We ran r²SCAN+rVV10 on Mn2VSe6 (C2/m, No. 12) (T = 300 K) and found that its 100 × F_cubic/F_harmonic at classical thermal displacements is 20, its four-phonon percentage of the total scattering rate of heat-carrying phonons is 10 and its percentage contribution of tunneling to thermal conductivity is 3.

We ran r²SCAN+SOC on holes in CsB9H14 (P-1) (remark: The holes are so heavy that they may hop rather than move in bands, which the calculation assumes) and found that its 300 K Seebeck coefficient when doped to 1e+18 carriers per cubic centimeter is 749 μV K⁻¹, its 300 K Seebeck coefficient when doped to 1e+19 carriers per cubic centimeter is 550 μV K⁻¹, its 300 K Seebeck coefficient when doped to 1e+20 carriers per cubic centimeter is 352 μV K⁻¹ and its 300 K Seebeck coefficient when doped to 1e+21 carriers per cubic centimeter is 153 μV K⁻¹.